At the r2SCAN ΔSCF on r2SCAN+rVV10 geometries level, an O atom (bonded to C, and to Mo of the surface) of intact adsorbed RuCpEt(CO)2 on half-monolayer (2×1) phase of O in triply coordinated sites on Mo(110) (adsorbed at an areal density of 0.89/nm²) (remark: its lab check passed, but had no case like this) shows an O 1s core-level binding energy (CLBE, Fermi-level reference, aligned to one measured peak) of 531.44 eV. At the HSE06 ΔSCF on r2SCAN+rVV10 geometries level, a surface O atom (bonded to Si, and to Hf of the adsorbate; 0.3 Å below the adsorbate-free surface's top heavy atom) beside the adsorbed product of the step O-HfCl3* + H2 → O-HfHCl2* + HCl (earlier: HfCl4 binds at O-H and loses Cl as HCl) on α-cristobalite SiO2(101) surface with 4.9 single silanol groups per nm² (adsorbed at an areal density of 0.61/nm²) (remark: its lab check passed, but had no case like this; the product may have lower forms) shows an E_B(O 1s) (adsorbate-free surface E_vac = 0, calibrated to one experimental line) of 537.22 eV and an O 1s relative binding energy (substrate line set to zero) of -0.73 eV. According to PBEsol ΔSCF on r2SCAN+rVV10 geometries, a surface O atom (bonded to Ga, and to Si of the adsorbate; 0.5 Å below the adsorbate-free surface's top heavy atom) beside reacted Si2Cl6 (split into Cl5Si2 (on O and Zn) and Cl (on Ga)) on clean amorphous InGaZnO4 (adsorbed at an areal density of 0.86/nm²) (remark: its lab check passed, but had no case like this; one small patch, and a learned potential made the glass; other products may be lower) has an E_B(O 1s) (adsorbate-free surface E_vac = 0, calibrated to one experimental line) of 537.11 eV and an O 1s relative binding energy (substrate line set to zero) of 1.03 eV. According to PBEsol ΔSCF on r2SCAN+rVV10 geometries, a surface O atom (bonded to 2 Hf, and to C of the adsorbate; 0.4 Å below the adsorbate-free surface's top heavy atom) beside reacted CF2 (split into CHF (with H from the slab, on O) and F (on Hf)) on hydroxylated monoclinic HfO2(-111) surface (2.3 terminal OH/nm², 2.3 bridging OH/nm²) (adsorbed at an areal density of 0.76/nm²) (remark: its lab check passed, but had no case like this; other products may be lower; less sure, as electrons probably drifted into a level that the hole pulls down) has an E_B(O 1s) (adsorbate-free surface E_vac = 0, calibrated to one experimental line) of 538.84 eV and an O 1s relative binding energy (substrate line set to zero) of 3.50 eV. According to HSE06 ΔSCF on r2SCAN+rVV10 geometries, a surface O atom (bonded to H and Zn, and to Ga of the adsorbate; 0.7 Å above the adsorbate-free surface's top heavy atom; one of 2 alike) beside reacted GaMe3 (split into C2H6Ga (on O) and CH3 (on Zn)) on hydroxylated (0001) surface of wurtzite ZnO with 5.6 bridging OH groups per nm² (adsorbed at an areal density of 0.92/nm²) (remark: its lab check passed, but had no case like this; the slab has an unscreened polarization field; the slab's own field lowers the top's lines by roughly 0.2 eV against the substrate's; other products may be lower) has an E_B(O 1s) (adsorbate-free surface E_vac = 0, calibrated to one experimental line) of 534.78 eV and an O 1s relative binding energy (substrate line set to zero) of 1.67 eV. According to r2SCAN ΔSCF on r2SCAN+rVV10 geometries, an O atom (bonded to C) of intact adsorbed CO on amorphous Al2O3 with 7.2 F per nm² (coverage 0.90 per nm²) (remark: its lab check passed, but had no case like this; one small patch, and a learned potential made the glass; the surface is metastable, as it has a lower form; less sure, as electrons probably drifted into a level that the hole pulls down) has an E_B(O 1s) (adsorbate-free surface E_vac = 0, calibrated to one experimental line) of 542.79 eV, an O 1s relative binding energy (substrate line set to zero) of 5.07 eV and a final-state term of ΔE_B(O 1s) relative to the substrate peak of 1.01 eV. According to HSE06 ΔSCF on r2SCAN+rVV10 geometries, an O atom (in C4H12HfO4; bonded to C and Hf; one of 2 alike) of reacted Hf(OMe)4 (turned into C4H12FHfO4 (with F from the slab, on Si)) on β-Si3N4(0001) with 6.0 F and 6.0 NH per nm² (adsorbed at an areal density of 0.67/nm²) (remark: its lab check passed, but had no case like this; other products may be lower) has an E_B(O 1s) (adsorbate-free surface E_vac = 0, calibrated to one experimental line) of 536.17 eV. At the r2SCAN ΔSCF on r2SCAN+rVV10 geometries level, an O atom (bonded to C and Zr; one of 4 alike) of gaseous tetrakis(tert-butoxo)zirconium (Zr(OtBu)4) (isolated molecule) (remark: its lab check passed, but lacked some of these elements) shows an O 1s binding energy (referenced to the vacuum level, calibrated to one measured line) of 536.10 eV, an O 1s binding energy shift relative to O bonded to 2 H in gas-phase H2O of -3.80 eV, an O 1s initial-state shift vs. O bound to 2 H in H2O(g) of -0.98 eV and an O 1s BE shift due to final-state effects, referenced to O with 2 bonded H neighbors in H2O vapor of -2.82 eV.